At the r²SCAN level, a Ga atom (bonded to 5 O; 3.43 Å from the defect) at interstitial H (charge -1; as a hydroxyl; nearest metals Zn at 2.4 Å, Zn at 2.5 Å, In at 2.6 Å, Zn at 3.0 Å and Ga at 3.4 Å) in a-InGaZnO₄ (remark: not checked against measurements; a learned potential made the glass; metals trap two of the electrons, and in HSE06 such forms are almost never as stable as charge +1; without the cell's charged background, about 0.2 eV higher per unit of positive charge; with the core hole its sign may differ) shows an initial-state Ga 1s binding-energy shift (relative to its element's mean in the defect-free film) of 0.42 eV and an initial-state Ga 1s binding-energy shift (relative to the same atom without the defect) of 0.02 eV.
According to harmonic transition-state theory on optB88-vdW//rev-vdW-DF2, the elementary step Rh(C₂H₄)(acac)* → Rh(C₂H₄)* + acac* over the Rh(211) slab (acac: acetylacetonate) (remark: the same calculation in rev-vdW-DF2 missed its lab check on barriers) has a log10 of the forward rate constant in s⁻¹ (200 °C) of 9.9, a log10 of the forward rate constant in s⁻¹ (300 °C) of 10.5, a log10 of the forward rate constant in s⁻¹ (400 °C) of 10.9 and a log10 of the backward rate constant in s⁻¹ (300 °C, per site at unit coverages) of 6.7.
At the ωB97M-V/SMD//B3LYP-D4 with no outer waters level, [Co(C₂HO₄)(H₂O)₅]⁺(aq) (octahedral, quartet, ligand bound by 1 carboxyl O, protonated at carboxyl O; ligand, in any protonation state: oxalate) shows a HOMO energy of -10.186 eV, a LUMO energy (may be a diffuse state) of 0.425 eV, a continuum solvation energy of -437.1 kJ/mol and a dipole moment (about the center of mass) of 24.72 D.
According to r2SCAN ΔSCF on r2SCAN+rVV10 geometries, a C atom (in C2H3O2; bonded to 2 O and C) of reacted acetic acid (split into C2H3O2 (on Hf) and H (on O)) on hydroxylated (1̄11) surface of monoclinic HfO₂ with 2.3 terminal and 2.3 bridging OH groups per nm² (coverage 0.76 per nm²) (remark: not checked against measurements; other products may be lower; less sure, as electrons probably drifted into a level that the hole pulls down) has a core-level C 1s binding-energy shift (relative to C bonded to 2 O and C in gaseous AcOH) of -1.31 eV and a final-state (screening) part of the C 1s shift (relative to C bonded to 2 O and C in gaseous AcOH) of -1.97 eV.
According to ωB97X-D3(BJ), gaseous TiCl3(NC4H8)⁺ (doublet, cation of: trichloro(pyrrolidino)titanium) (remark: the ion is at best metastable) has a Hirshfeld charge on the Ti atom of 0.52 e, a Hirshfeld charge on each Cl atom of -0.03 e, a Hirshfeld charge on the pyrrolidino ligand of 0.55 e, a Hirshfeld spin population on the Ti atom of 0.03, a Hirshfeld spin population on each Cl atom of 0.02 and a Hirshfeld spin population on the pyrrolidino ligand of 0.93.
According to r²SCAN, an In atom (bonded to 5 O; 3.55 Å from the defect) at interstitial H (charge -1; as H on metal; nearest metals Zn at 1.7 Å, In at 2.0 Å, Ga at 2.9 Å, Zn at 2.9 Å and Zn at 3.2 Å) in amorphous indium gallium zinc oxide with an atomic ratio of In:Ga:Zn = 3:1:2 (remark: such values missed their lab check, which had only other elements; a learned potential made the glass; usually not the lowest form at this charge) has a quadrupole coupling C_Q of ¹¹⁵In of -227 MHz and a field-gradient asymmetry η of 0.12.
According to PBEsol on r2SCAN geometries, Co diffusing by the vacancy mechanism in hexagonal AlTi₂N (space group P6₃/mmc) (on Al's site, paired with a vacancy of Al) (remark: not checked against measurements) has a solute-vacancy binding energy (positive if they attract) of -0.05 eV.
According to ωB97X-D3(BJ), gaseous SiCl(NCO)⁻ (doublet, anion of: chloro(isocyanato)silicon) has a Hirshfeld charge on the Si atom of -0.20 e, a Hirshfeld charge on the Cl atom of -0.35 e, a Hirshfeld charge on the isocyanato ligand of -0.46 e, a Hirshfeld spin population on the Si atom of 0.79, a Hirshfeld spin population on the Cl atom of 0.08 and a Hirshfeld spin population on the isocyanato ligand of 0.13.
According to rev-vdW-DF2, CH adsorbate on the silicon-terminated (111) face of TiSi₂ in the C54 structure (remark: this method missed its lab check) has a formation energy (against CH4(g) and H2(g)) of 1.10 eV.
At the CCSD(T)//ωB97X-D3(BJ) level, the gas-phase dissociative electron attachment e⁻ + CH2OMe → HCHO + CH3⁻ (parent molecule: methoxymethyl radical) (remark: not checked against measurements) shows a thermochemical threshold energy at 0 K of 0.24 eV.
At the HSE06 on r2SCAN geometries level, an In atom (bonded to 4 O; to 5 O without the defect; 3.12 Å from the defect) at an O vacancy holding two H (charge +2; as one H on metal and a hydroxyl; the missing O was bonded to 2 Ga and 1 Zn; nearest metals Ga at 1.9 Å, Ga at 2.0 Å, Zn at 2.9 Å, Ga at 3.3 Å and Ga at 3.3 Å) in amorphous indium gallium zinc oxide with an atomic ratio of In:Ga:Zn = 1:3:2 (remark: such values missed their lab check, which had only other elements; a learned potential made the glass) shows a quadrupole coupling C_Q of ¹¹⁵In of 253 MHz.
According to ωB97M-V//ωB97X-D3(BJ), the gas-phase dissociation Pd(PF3)⁺ → Pd + PF3⁺ (remark: not checked against measurements) has a dissociation energy at 0 K of 4.70 eV.
According to r2SCAN+rVV10, the band of the Hf-Si stretch of Si bonded to three Ge and Hf (mixed with the motion of the slab's own bonds; Hf-Cl stretch of Cl bonded to Hf; one mode per cell) at the reacting site after the step Si-H* + HfCl4 → Si-HfCl3* + HCl on Si0.5Ge0.5(100)-(2×1), with one H on each dimer atom (1.2 nm² cell) (remark: one random arrangement of the alloy; the product may have lower forms; less sure, as it couples to atoms that were held) has a share of the named motion in the band of 45 %.
According to ωB97M-V/SMD//B3LYP-D4, the aqueous cleavage of the Si-H bond of Si(SiH3)(CH3)(OH)-H (a cluster model of silicon with carbon) by F⁻ (3 further explicit waters, etchant at 1 mol/L, associative path) (remark: this method missed its lab check) has a Gibbs energy barrier at 25 °C (largest rise from the reactants or any minimum reached first) of 82.7 kJ/mol, a log10 of the Eyring rate per bond in s⁻¹ (25 °C, 1 mol/L of etchant) of -1.7 and a log10 of the second-order Eyring rate constant per bond in L mol⁻¹ s⁻¹ (25 °C, dilute limit) of -1.7.
According to LAK on r2SCAN geometries, an O atom (bonded to 2 In, 1 Ga and 1 Zn; 3.42 Å from the defect) at an O vacancy (charge 0; the missing O was bonded to 3 In; nearest metals In at 1.6 Å, In at 2.0 Å, In at 2.2 Å, Ga at 3.0 Å and Zn at 3.2 Å) in amorphous indium gallium zinc oxide with an atomic ratio of In:Ga:Zn = 4:2:3 (remark: such values missed their lab check; a learned potential made the glass) has a quadrupole coupling C_Q of ¹⁷O of 2.38 MHz.
At the r2SCAN + T-matrix and Boltzmann transport level, Clᵢ in silicon-I (charge +1, no free-carrier scattering, 1e20 defects/cm³) (remark: this method missed its lab check on dopants that give free carriers; rough, as an atom is too loosely held to be harmonic) shows a mean phonon-defect scattering rate from the force-constant change alone (1 THz) of 0.014 ns⁻¹, a mean phonon-defect scattering rate from the force-constant change alone (1.5 THz) of 0.093 ns⁻¹, a mean phonon-defect scattering rate from the force-constant change alone (2 THz) of 0.71 ns⁻¹, a mean phonon-defect scattering rate from the force-constant change alone (3 THz) of 67 ns⁻¹, a mean phonon-defect scattering rate from the force-constant change alone (4 THz) of 81 ns⁻¹ and a mean phonon-defect scattering rate from the force-constant change alone (6 THz) of 63 ns⁻¹.